Computed values

We ran r2SCAN meta-GGA on LaTaO4 [I41/a] and found that its theoretical band gap is 5.15 eV.
We ran HSE06 hybrid DFT on Cu1 Mn2 Pt1 [F222, No. 22] (remark: not the ground state) and found that its theoretical band gap is 0.00 eV.
We ran DFT (PBEsol) on the (110) surface plane of H6 Rb3 Rh1 [Fm-3m, No. 225] (t_film = 12.2 Å) and found that its theoretical band gap is 2.13 eV.
When the (100) surface plane of Ca1 Ga1 Pt2 Si1 [P4/nmm, No. 129] (t_film = 4.1 Å) is calculated with DFT (PBEsol), the theoretical band gap is 0.00 eV.
We ran EV93 on Ti2 Zn1 Zr3 [P4/mmm, No. 123] and found that its theoretical band gap is 0.00 eV.
Experimentally, Mo2C (hexagonal, L'3 type, P63/mmc) has a band gap of 0 eV (a metal, no gap). We ran HISS+SOC on molybdenum hemicarbide (Mo2C) [Pnnm, No. 58] and found that its theoretical band gap is 0.00 eV.
We ran r2SCAN meta-GGA on the (001) surface plane of Ir6 Ti5 V1 [Immm, No. 71] (t_film = 18.2 Å) and found that its theoretical band gap is 0.00 eV.
We ran HSE06 hybrid DFT on Ge2 Hf1 Pd2 Zr1 [Cm, No. 8] and found that its theoretical band gap is 0.00 eV.
When a (110) film of Au2 Zr1 (~10 Å thick, outermost Au replaced by Pd) is calculated with DFT (PBEsol), the theoretical band gap is 0.00 eV.
We ran HSE06+D3(BJ) on Mo2 Se6 Ta1 [Cm, No. 8] and found that its theoretical band gap is 0.00 eV.
When the (010) surface plane of Al1 N4 Sc3 [Pmmn, No. 59] (t_film = 11.1 Å) is calculated with HSE06 hybrid DFT, the theoretical band gap is 1.53 eV.
We ran DFT (PBEsol) on the (010) surface plane of Co4 Ga1 Y4 [C2/m, No. 12] (t_film = 6.0 Å) and found that its theoretical band gap is 0.00 eV.
We ran rVV10 on a sheet of USbAsO6 [Cm] (1 layer) and found that its theoretical band gap is 2.07 eV.
We ran r2SCAN+rVV10 on Co1 H6 Rb3 [Fm-3m, No. 225] and found that its theoretical band gap is 2.57 eV.
When Ag1 Al1 Li1 Se4 Sr1 [C2, No. 5] is calculated with HSE03, the theoretical band gap is 0.00 eV.
When a sheet of Mn1 S6 Te2 [C2/m, No. 12] (number of layers: 2) is calculated with HSE06 hybrid DFT, the theoretical band gap is 0.17 eV.
When Au1 In8 [I4/mmm, No. 139] is calculated with BEEF-vdW, the theoretical band gap is 0.00 eV.
When a (101) film of Ga2 Sc2 Zr1 (approximately 12 Å thick, indexed in the ordered unit cell, with Al on the outermost Ga sites) is calculated with HSE06 hybrid DFT, the theoretical band gap is 0.00 eV.
We ran EV93 on F1 O7 Ta3 [Cmmm, No. 65] and found that its theoretical band gap is 2.63 eV.
When the (110) surface plane of C1 Ge1 Ti3 [Cmcm, No. 63] (t_film = 9.1 Å) is calculated with HSEsol, the theoretical band gap is 0.00 eV.
We ran HSE06+D3 on Cd1 Se2 Sn1 [R3m, No. 160] and found that its theoretical band gap is 0.92 eV.
When the (11-20) surface plane of Lu1 O6 Sc1 Y2 [P-6m2, No. 187] (t_film = 7.2 Å) is calculated with HSEsol+SOC, the theoretical band gap is 4.18 eV.
We ran r2SCAN meta-GGA on SnSi5C2 [Pmm2] and found that its theoretical band gap is 0.00 eV.
When the (001) surface plane of Cs1 Ga1 Hg2 Te4 [I222, No. 23] (t_film = 4.7 Å) is calculated with DFT (PBEsol), the theoretical band gap is 2.02 eV.
When Au1 Cu2 Zn1 [I4/mmm, No. 139] is calculated with DFT-LDA, the theoretical band gap is 0.00 eV.
When a (11-20) film of C2 Y3 (thickness t ≈ 7 Å) is calculated with HSE06 hybrid DFT, the theoretical band gap is 0.00 eV.
When Hg1 Mg1 Se2 [Pmn21, No. 31] is calculated with RS-DDH, the theoretical band gap is 1.21 eV.
We ran r2SCAN meta-GGA on the (110) surface plane of Au1 Ni1 Ti2 [P4mm, No. 99] (t_film = 6.7 Å) and found that its theoretical band gap is 0.00 eV.
We ran r2SCAN+SOC on the (11-20) surface of Y3C [R-3m] (7.1 Å film) and found that its theoretical band gap is 0.00 eV.
We ran HSE06 hybrid DFT on N2 S1 Te2 Y4 [C2/m, No. 12] and found that its theoretical band gap is 1.53 eV.
We ran HISS on a sheet of In2SeS [P63mc] (4 layers) and found that its theoretical band gap is 2.02 eV.
We ran DD-r2SCANH on Ca1 Mg1 Se2 [Amm2, No. 38] and found that its theoretical band gap is 3.61 eV.